DFT results

[r2SCAN+rVV10 shifted to the HSE06 gap] orthorhombic KInBr4 (space group Pnna): lowest photon energy with direct absorption coefficient α_dir ≥ 1 μm⁻¹ = 4.14 eV, theoretical absorption onset relative to the band gap = 0.05 eV, lowest photon energy with direct absorption coefficient α_dir ≥ 10 μm⁻¹ = 4.69 eV, linear absorption coefficient (direct transitions, 589 nm) = 0.00 per μm, photovoltaic efficiency limit of a 0.5 μm film from direct optical transitions = 0.0 %
[r2SCAN shifted to the HSE06 gap] rhombohedral CaAl2Sb2O7 (space group R32): lowest photon energy with direct absorption coefficient α_dir ≥ 1 μm⁻¹ = 4.65 eV, theoretical absorption onset relative to the band gap = 0.34 eV, lowest photon energy with direct absorption coefficient α_dir ≥ 10 μm⁻¹ = 4.66 eV, linear absorption coefficient (direct transitions, 589 nm) = 0.00 per μm, photovoltaic efficiency limit of a 0.5 μm film from direct optical transitions = 0.0 %
[r2SCAN+rVV10 shifted to the HSE06 gap] rhombohedral LaHBrF (space group R-3m): lowest photon energy with direct absorption coefficient α_dir ≥ 1 μm⁻¹ = 5.66 eV, theoretical absorption onset relative to the band gap = 0.46 eV, lowest photon energy with direct absorption coefficient α_dir ≥ 10 μm⁻¹ = 5.74 eV, linear absorption coefficient (direct transitions, 589 nm) = 0.00 per μm, photovoltaic efficiency limit of a 0.5 μm film from direct optical transitions = 0.0 %
[r2SCAN+U shifted to the HSE06 gap] Cs2UBr2F4 (space group Immm): lowest photon energy with direct absorption coefficient α_dir ≥ 1 μm⁻¹ = 5.72 eV, theoretical absorption onset relative to the band gap = 1.99 eV, lowest photon energy with direct absorption coefficient α_dir ≥ 10 μm⁻¹ = 5.96 eV, linear absorption coefficient (direct transitions, 589 nm) = 0.00 per μm, photovoltaic efficiency limit of a 0.5 μm film from direct optical transitions = 0.0 %
[r2SCAN+U+rVV10 shifted to the HSE06 gap] monoclinic Cs3CrBr6 (space group P2_1/c): lowest photon energy with direct absorption coefficient α_dir ≥ 1 μm⁻¹ = 3.43 eV, theoretical absorption onset relative to the band gap = 0.13 eV, lowest photon energy with direct absorption coefficient α_dir ≥ 10 μm⁻¹ = 3.68 eV, linear absorption coefficient (direct transitions, 589 nm) = 0.00 per μm, photovoltaic efficiency limit of a 0.5 μm film from direct optical transitions = 1.5 %
[r2SCAN shifted to the HSE06 gap] tetragonal LaAcPa2O8 (space group I-4m2): lowest photon energy with direct absorption coefficient α_dir ≥ 1 μm⁻¹ = 4.53 eV, theoretical absorption onset relative to the band gap = 0.25 eV, lowest photon energy with direct absorption coefficient α_dir ≥ 10 μm⁻¹ = 4.82 eV, linear absorption coefficient (direct transitions, 589 nm) = 0.00 per μm, photovoltaic efficiency limit of a 0.5 μm film from direct optical transitions = 0.0 %
[r2SCAN shifted to the HSE06 gap] PrOBr (space group P4/nmm) (remark: 4f levels left out): lowest photon energy with direct absorption coefficient α_dir ≥ 1 μm⁻¹ = 6.10 eV, theoretical absorption onset relative to the band gap = 0.40 eV, lowest photon energy with direct absorption coefficient α_dir ≥ 10 μm⁻¹ = 6.22 eV, linear absorption coefficient (direct transitions, 589 nm) = 0.00 per μm, photovoltaic efficiency limit of a 0.5 μm film from direct optical transitions = 0.0 %
[r2SCAN+rVV10 shifted to the HSE06 gap] monoclinic C10H14N2O8P2Zn2 (space group P2_1/c): lowest photon energy with direct absorption coefficient α_dir ≥ 1 μm⁻¹ = 4.21 eV, theoretical absorption onset relative to the band gap = 0.01 eV, lowest photon energy with direct absorption coefficient α_dir ≥ 10 μm⁻¹ = 4.60 eV, linear absorption coefficient (direct transitions, 589 nm) = 0.00 per μm, photovoltaic efficiency limit of a 0.5 μm film from direct optical transitions = 0.0 %